Ca2SnGe2 (space group #127), (110) surface, terminated by half a plane of Sn over Ca | DFT (r2SCAN) | directionally averaged tensile surface stress: 0.4 N/m
BaZnAsF (space group P4/nmm), (101) surface, ending in As over ZnF | DFT (r2SCAN) | directionally averaged tensile surface stress: 0.7 N/m
Sb2AsSe2 (space group #12), (100) surface, terminated by Se over Sb and As | r²SCAN+rVV10 | directionally averaged tensile surface stress: 0.3 N/m
Ti2WO6 (space group #162), (0001) surface, terminated by half a plane of W over 3 O | DFT (r2SCAN) | directionally averaged tensile surface stress: -4.5 N/m
Y6AsO12 (space group #148), (21-31) surface, terminated by O over O and 2 O | DFT (r2SCAN) | directionally averaged tensile surface stress: 2.0 N/m
GeSb4Te4 (space group P-3m1), (10-11) surface, ending in Te over Sb and Te | r²SCAN+rVV10 | directionally averaged tensile surface stress: 0.5 N/m
Eu(ClO4)3 (space group #176), (10-10) surface, terminated by half a plane of O over half a plane of O and Cl | DFT (r2SCAN) | directionally averaged tensile surface stress: 0.4 N/m
YCuS2 (space group #62), (001) surface, terminated by Cu over half a plane of S and 2 Y | DFT (r2SCAN) | directionally averaged tensile surface stress: 0.3 N/m
Ag2SiS3 (space group #14), (001) surface, terminated by half a plane of Ag over 2 S, Ag, S, 2 Si, S, Ag, 2 S, 2 Ag and 2 S | DFT (r2SCAN) | directionally averaged tensile surface stress: -0.4 N/m
Sc6GeTe5 (space group #12), (131) surface, terminated by Sc over Sc4GeTe5 | DFT (r2SCAN) | directionally averaged tensile surface stress: 1.8 N/m
PrAuIn (space group #189), (10-10) surface, terminated by Pr over Au | DFT (r2SCAN) | directionally averaged tensile surface stress: 0.9 N/m
Ti5MoC6 (space group #12), (010) surface, terminated by Ti2C2 over TiMoC2 | DFT (r2SCAN) | directionally averaged tensile surface stress: 0.1 N/m
hexagonal Li3P (space group #194), (10-11) surface, terminated by Li over 2 Li | DFT (r2SCAN) | directionally averaged tensile surface stress: 0.3 N/m
BaTe2F10 (space group #15), (40-1) surface, terminated by F (out of 3 F) over TeF (out of TeF2), F (out of TeF2), 2 F (out of 3 F) and Ba | r²SCAN+rVV10 | directionally averaged tensile surface stress: 0.0 N/m
CaPtSb (space group #62), (100) surface, terminated by Ca over PtSb | DFT (r2SCAN) | directionally averaged tensile surface stress: 1.1 N/m
TlSe-type In0.5Ga0.5Te, (101) surface, terminated by Te over InGa | r²SCAN+rVV10 | directionally averaged tensile surface stress: -0.2 N/m
YAgTe2 (space group #113), (001) surface, terminated by 2 Te over Y | r²SCAN+rVV10 | directionally averaged tensile surface stress: 1.1 N/m
C8H6Br2Cl2CuN4 (space group #14), (011) surface, terminated by Cl over N, half a plane of C2H2, C, Cl and C | r²SCAN+rVV10 | directionally averaged tensile surface stress: 0.0 N/m
Sc5GeSe5 (space group C2/m), (010) surface, ending in Sc5GeSe5 over Sc5GeSe5 | DFT (r2SCAN) | directionally averaged tensile surface stress: 1.3 N/m
WAl12 (space group #204), (211) surface, terminated by half a plane of Al over Al | DFT (r2SCAN) | directionally averaged tensile surface stress: 0.6 N/m
MoO2(NO3)2 (space group P21/c), (001) surface, ending in O over N | r²SCAN+rVV10 | directionally averaged tensile surface stress: 0.0 N/m
HgIn4Te3 (space group #31), (100) surface, terminated by half a plane of Te over In | r²SCAN+rVV10 | directionally averaged tensile surface stress: 0.9 N/m
Co2Ga3 (space group #164), (0001) surface, terminated by Ga over Co | DFT (r2SCAN) | directionally averaged tensile surface stress: 1.5 N/m
CsB9H14 (space group P-1), (100) surface, ending in H (out of BH) over 2 H (out of B2H5), half a plane of H, half a plane of H, B2H3 (out of B2H5), B, B (out of BH) and BH | DFT (r2SCAN) | directionally averaged tensile surface stress: 0.1 N/m
YMnGe (space group #62), (001) surface, terminated by half a plane of Mn over half a plane of Mn and Ge | DFT (r2SCAN) | directionally averaged tensile surface stress: 0.3 N/m
ScGe (space group Cmcm), (111) surface, ending in Ge over Sc | DFT (r2SCAN) | directionally averaged tensile surface stress: 1.7 N/m
Sr3GaP3 (space group Cmce), (201) surface, ending in Sr over P, Sr, P, Ga, Sr, P and Sr | r²SCAN+rVV10 | directionally averaged tensile surface stress: 0.6 N/m
Sn2Te5 (space group C2/m), (001) surface, ending in half a plane of Te over Te and Sn | r²SCAN+rVV10 | directionally averaged tensile surface stress: 0.2 N/m
In2Te (space group Cmcm), (021) surface, ending in Te over In | r²SCAN+rVV10 | directionally averaged tensile surface stress: 0.0 N/m
NdP (space group Fm-3m), (111) surface, ending in half a plane of P over Nd | DFT (r2SCAN) | directionally averaged tensile surface stress: -0.8 N/m
Rh2Al5 (space group #194), (10-11) surface, terminated by half a plane of Al over Al and 2 Rh | DFT (r2SCAN) | directionally averaged tensile surface stress: 1.4 N/m
Heusler Ni2TaGa, (110) surface, terminated by Ni2TaGa over Ni2TaGa | DFT (r2SCAN) | directionally averaged tensile surface stress: 3.3 N/m